DFT results

RPBE gives H at the coincidence-site interface formed by Ru(0001) and low (α) quartz SiO2(0001) with O termination (area per solute 0.82 nm², supercell with 13:4 surface cells, rotation angle 13.9°, in-plane strains in SiO2 of -0.9% and -0.9%) (remark: not checked against measurements; an idealized interface, with no sites tried inside the SiO2; includes a shift of the silica, which depends on the coverage) a segregation energy from an interstitial site in bulk Ru (negative if bound) (most stable site) of -1.21 eV.
DFT-LDA predicts that polar orthorhombic (Pca21) ZrO2 with La on 6.25% of the cation sites and H on 3.12% of the anion sites (no applied stress, one quasirandom Zr30La2O62H2 supercell, lowest-energy route found for polarity inversion of 32 f.u., path unconstrained) (remark: not checked against measurements) has a switching barrier of 35.9 meV per formula unit.
r²SCAN predicts that the point defect V_Cd in CdTe (cadmium(II) telluride) (total magnetization (μB): 0 for q = 0, 1 for q = -1) (remark: the spin is unsure; one charge is never the lowest (negative U); one vibration describes it poorly; from an extrapolated curve; such values missed their lab check) has a Huang Rhys factor (charge 0, from the geometry of charge -1) of 66.
PBEsol on HSE06 geometries predicts that the point defect Os_Si in 4H-carborundum (space group P6_3mc) (4H polytype, charge -1, spin 1/2, on the hexagonal site of Si, about Cs symmetry, nucleus: Os with 4 C at 2.00 to 2.06 Å, part of the defect and with the most spin) (remark: transition-metal guests' couplings missed their lab check; the orbital term is left out, and may be large; the isotropic part lacks core polarization) has an axial ¹⁸⁹Os hyperfine coupling b (A∥ = a + 2b) of 67.0 MHz.